Computed values

Calculations on S on C's site next to interstitial C in 4H-SiC in P63mc (on the hexagonal site of C, net spin 1 μB at charge +1 and 0 μB at charge 0, in a metastable form at charge +1) with DD-r2SCAN (remark: it has rearranged away from the named sites) yield a (1+/0) donor level above the valence band of 1.10 eV and a (1+/0) donor level below the conduction band of 2.40 eV.

Calculations on Si on Al's site in alpha-Al2O3 in R-3c (net spin 0 μB at charge +1 and 1 μB at charge 0) with DD-r2SCAN (remark: one charge is never the lowest (negative U)) yield a (1+/0) donor level above the valence band of 8.70 eV and a (1+/0) donor level below the conduction band of 1.45 eV.

Calculations on Va$_\text{Zr}$-Ta$_\text{Hf}$ in HZO in Pc, #7 (an ordered alloy, in its lowest form at each charge) with r2SCAN meta-GGA (remark: its two charges lie on unlike sites or axes; not checked against measurements) yield a (1-/3-) transition level above the valence band of 0.95 eV, a pressure coefficient of the (-1/-3) charge transition level with respect to the valence band edge of 15 meV/GPa and a pressure coefficient of the depth of the (-1/-3) charge transition level below the conduction band edge of -2 meV/GPa.

With DD-r2SCAN, we obtain for Ta$_\text{i}$ in monoclinic hafnia (in its lowest form at each charge) (remark: not checked against measurements) a (0/1-) acceptor level above the valence band of 5.61 eV, a pressure coefficient of the (0/-1) charge transition level with respect to the valence band edge of 15 meV/GPa and a pressure coefficient of the depth of the (0/-1) charge transition level below the conduction band edge of -7 meV/GPa.

With r2SCAN meta-GGA, we obtain for Sc$_\text{Ti}$ in anatase (titania) (net spin 1 μB at charge 0 and 0 μB at charge -1) (remark: the same atoms are lower as another defect; the host itself traps this carrier about as well; this method missed its lab check) a (0/1-) acceptor level above the valence band of 0.09 eV and a (0/1-) acceptor level below the conduction band of 2.43 eV.

With r2SCAN with HSE06 band edges, we obtain for Ir$_\text{Mg}$ in MgZn$_{3}$Se$_{4}$ in P$\bar{4}$3m, #215 (an ordered alloy) (remark: spin-orbit coupling matters here, and is left out; less sure for a partly filled d or f shell; the host's gap may be too narrow) a (2+/1+) double donor level above the valence band of 0.45 eV, a (2+/1+) double donor level below the conduction band of 2.19 eV, a (1+/0) donor level above the valence band of 0.97 eV, a (1+/0) donor level below the conduction band of 1.67 eV, a (0/1-) acceptor level above the valence band of 2.33 eV and a (0/1-) acceptor level below the conduction band of 0.31 eV.